DFT results

ordered Ba0.5Sr0.5Cu [P63mc]
functional: r2SCAN+rVV10
layer strain when freed: -0.3 %
layer spacing in the crystal: 8.01 Å
shortest contact between layers: 4.66 Å

LaHBrCl [R3m]
functional: r2SCAN+rVV10
layer strain when freed: 0.0 %
layer spacing in the crystal: 6.70 Å
shortest contact between layers: 3.79 Å

AlCl2F [Immm]
functional: r2SCAN+rVV10
layer strain when freed: 0.0 %
layer spacing in the crystal: 5.94 Å
shortest contact between layers: 3.68 Å

Sr2IrZn [R3m]
functional: r2SCAN+rVV10
layer strain when freed: 0.7 %
layer spacing in the crystal: 7.90 Å
shortest contact between layers: 4.66 Å